Calculated properties

crystal; symmetry; case; functional; remark; net magnetic moment [μB/atom]
Sc₂CoGa intermetallic; -; (110) slab, about 9 Å thick, with Ru for the outermost Ga; HSEsol; -; 0.31
Fe₂Ir₅Ni₂ intermetallic; -; (001) slab, about 11 Å thick (on the ordered crystal's own axes); DFT (PBEsol); not the ground state; 0.63
FePd₂Ni₆ intermetallic; C2/m, No. 12; (100) slab, 10.2 Å film; MS-PBEl; -; 0.93
CoAs₂O₆; P-31m, No. 162; (10-11) slab, 12.1 Å film; HSE06 hybrid DFT; not the ground state; 0.33